Calculated properties

Task: estimate the r2SCAN+D4 result for monoclinic Hf2TeO6 (space group P21/c).
Answer: frequency of the lowest-lying optic mode at the zone centre 47 cm⁻¹, frequency of the highest optical mode at the Γ point (LO–TO splitting included) 812 cm⁻¹ and out-of-plane static dielectric constant 20.16

Task: estimate the DFT-r2SCAN result for tetragonal SrNd2B15H2 (space group I4/mmm).
Answer: frequency of the lowest-lying optic mode at the zone centre 47 cm⁻¹ and highest Γ-point phonon frequency without LO–TO splitting 2597 cm⁻¹

Task: estimate the r2SCAN+U result for trigonal Ta2V4O9 (space group P-3c1).
Answer: frequency of the lowest-lying optic mode at the zone centre 69 cm⁻¹

Task: estimate the DFT-r2SCAN result for Hf2CS MAX phase.
Answer: frequency of the lowest-lying optic mode at the zone centre 76 cm⁻¹ and highest Γ-point phonon frequency without LO–TO splitting 600 cm⁻¹

Q: What does r2SCAN+U give for MnV2O6 (space group P42/mnm)?
A: The frequency of the lowest-lying optic mode at the zone centre is 93 cm⁻¹.

Q: What does r2SCAN+U give for cubic strontium manganese trioxide (space group Pm-3m)?
A: The frequency of the lowest-lying optic mode at the zone centre is 180 cm⁻¹.

Q: What does r2SCAN+U give for eskolaite (chromium sesquioxide)?
A: The frequency of the lowest-lying optic mode at the zone centre is 259 cm⁻¹.

Task: estimate the r2SCAN+rVV10 result for BaZnGeO4 (space group P63).
Answer: frequency of the lowest-lying optic mode at the zone centre 14 cm⁻¹, frequency of the highest optical mode at the Γ point (LO–TO splitting included) 813 cm⁻¹ and mean wavenumber of the polar vibrational modes 15 cm⁻¹

Q: What does r2SCAN+U give for orthorhombic MnTaNbO6 (space group P21212)?
A: The frequency of the lowest-lying optic mode at the zone centre is 60 cm⁻¹.

Q: What does DFT-r2SCAN give for D023 MgAg3?
A: The frequency of the lowest-lying optic mode at the zone centre is 77 cm⁻¹ and the highest Γ-point phonon frequency without LO–TO splitting is 219 cm⁻¹.

Q: What does DFT-r2SCAN give for orthorhombic Gd3ScO6 (space group Cmc21)?
A: The frequency of the lowest-lying optic mode at the zone centre is 75 cm⁻¹.

Q: What does DFT-r2SCAN give for Li2CN2 (space group R-3)?
A: The frequency of the lowest-lying optic mode at the zone centre is 55 cm⁻¹.

Task: estimate the r2SCAN+U result for popovite (Cu5O2(AsO4)2).
Answer: frequency of the lowest-lying optic mode at the zone centre 77 cm⁻¹

Q: What does r2SCAN+rVV10 give for LiGe3N4 (space group Pbca)?
A: The frequency of the lowest-lying optic mode at the zone centre is 44 cm⁻¹ and the frequency of the highest optical mode at the Γ point (LO–TO splitting included) is 962 cm⁻¹.

Q: What does r2SCAN+U give for monoclinic iron(III) titanate (space group Cc)?
A: The frequency of the lowest-lying optic mode at the zone centre is 154 cm⁻¹.

Q: What does r2SCAN+U give for orthorhombic MnTiO4 (space group Pmc21)?
A: The frequency of the lowest-lying optic mode at the zone centre is 50 cm⁻¹.

Q: What does DFT-r2SCAN give for monoclinic nickel(II) metavanadate (space group P21/c)?
A: The frequency of the lowest-lying optic mode at the zone centre is 131 cm⁻¹.

Task: estimate the r2SCAN+U result for LiFeF4 (space group P21/c).
Answer: frequency of the lowest-lying optic mode at the zone centre 70 cm⁻¹

Q: What does r2SCAN+U give for monoclinic iron orthotantalate (space group P21/c)?
A: The frequency of the lowest-lying optic mode at the zone centre is 59 cm⁻¹.

Q: What does r2SCAN+rVV10 give for Pb2Y3SbTe8 (space group C2/m)?
A: The frequency of the lowest-lying optic mode at the zone centre is 27 cm⁻¹, the frequency of the highest optical mode at the Γ point (LO–TO splitting included) is 192 cm⁻¹ and the mean wavenumber of the polar vibrational modes is 57 cm⁻¹.

Q: What does DFT-r2SCAN give for orthorhombic GdAgTi2O6 (space group Cmc21)?
A: The frequency of the lowest-lying optic mode at the zone centre is 45 cm⁻¹.

Q: What does r2SCAN+U give for CoTiTa2O8 (space group C2/m)?
A: The frequency of the lowest-lying optic mode at the zone centre is -30 cm⁻¹.

Q: What does r2SCAN+rVV10 give for BaZnSnS4 (space group Ama2)?
A: The frequency of the lowest-lying optic mode at the zone centre is 48 cm⁻¹, the frequency of the highest optical mode at the Γ point (LO–TO splitting included) is 400 cm⁻¹ and the mean wavenumber of the polar vibrational modes is 147 cm⁻¹.

Q: What does r2SCAN+U give for FeAsO4 (space group Cmmm)?
A: The frequency of the lowest-lying optic mode at the zone centre is 135 cm⁻¹.